Calculated properties

Within DFT-r2SCAN, interstitial H near the interface of HfO2 on GaAs(110) (6.2 Å into the GaAs from interface 2, the lower (110) face of GaAs against HfO2, bonded to 1 As + 1 Ga at charge +1, bonded to 1 Ga at charge -1) (remark: one site in one model; its depth differs with its charge; the same calculation in HSE06 missed its lab check) is found to have a trap energy E_T − E_V for the +1/-1 transition, with respect to the GaAs valence band of 0.59 eV.

Within RPBE, diffusion of the pair of substitutional S and a vacancy on Al sites along the coincidence interface of Al3Sc(111) with Ru(0001) (3:13 surface unit cells, twist angle 16.1°, in-plane strain in Ru of 2.7% and 2.7%) (remark: the same calculation in r2SCAN missed its lab check; an idealized interface) is found to have a migration energy along [10-1] of 1.61 eV, a migration energy along [-12-1] of 1.61 eV, a minimum migration barrier over directions, relative to the bulk value of 0.38 eV and a migration barrier in the easiest direction minus the bulk's, plus the segregation energy of -0.58 eV.

Randomly distributed substitutional In on Si sites in Ni1 Si1 (No. 62) (3.1 defects per 100 lattice sites, i.e. 6% of the Si sublattice) was studied in r²SCAN on PBEsol geometries, where its approximate relative contribution of nickel to the PDOS at E_F equals 80 %, its approximate relative contribution of silicon to the PDOS at E_F equals 18 % and its approximate relative contribution of indium to the PDOS at E_F equals 2 %.

Within PBEsol ΔSCF on r²SCAN geometries, the Ge-Nb pair (Ge_Zr–Nb_Zr) in monoclinic ZrO2 (No. 14) (charge +1, atom: Nb with 7 O at 1.92 to 2.32 Å, part of the defect) (remark: such values missed their lab check, which had only other elements) is found to have a ΔE_B(Nb 3d) relative to Nb_Zr (q = +1) of -0.22 eV.

Within RPBE//r²SCAN+rVV10, the etch step (*Ge)2(*SiF)GeF → (*Ge)2GeF2 + *Si (F moving from its neighbour; once the site has reacted with 1 F2) on bare Si0.5Ge0.5(100) with buckled dimers (p(2×2)) (cell area 1.22 nm²) (remark: not checked against measurements; one random arrangement of the alloy) is found to have a reaction energy of 2.27 eV and a reaction energy (to the product, at the best site found) of 2.26 eV.

Within DFT-r2SCAN, a substitutional Sb impurity at the Hf site in ordered Hf0.5Zr0.5O2 (No. 7) (spin state with total moment 0 μB for defect charge -3 and 1 μB for defect charge -4, metastable form of the defect at charge -4) (remark: one charge is never the lowest (negative U); the same atoms are lower as another defect; one charge would lose its carrier to a band; the host also self-traps holes; such energies were too low in their lab check) is found to have a vertical emission energy for radiative hole capture at charge state -4 of 3.30 eV.

The reaction O-H* + O-Zr(NMe2)3* → (O)2Zr(NMe2)2* + HNMe2 (later ligand exchange; following O-H* + Zr(NMe2)4 → O-Zr(NMe2)3* + HNMe2; the grafted Zr is bonded to two O of the surface) on m-HfO2(-111) surface with mixed hydroxylation, 2.3 bridging and 2.3 terminal OH per nm² (1.31 nm² supercell) was studied in r²SCAN+rVV10 (remark: this method missed its lab check on barriers), where its energy barrier equals 1.24 eV.

C2H5-precovered (3.7 nm⁻²), Al-terminated RuAl(100) with adsorbed RuCl2(CO)3 (supercell area of 1.07 nm²) was studied in rev-vdW-DF2 (remark: the layer rearranges into a higher form than its reference, and a lower one may exist), where its total net Bader charge summed over the adsorbate atoms equals -1.72 e, its change in surface work function after adsorption equals 0.52 eV and its highest-frequency harmonic mode of the adsorbate equals 2037 1/cm.